First-principles data

The W-O pair (W on Cu's site and interstitial O) in Cu (space group Fm-3m) (108-site supercell, 1.89 Å apart, sharing 3 host neighbours, O beside 3 Cu) was studied in r²SCAN, where its shortest O-Cu distance equals 1.87 Å.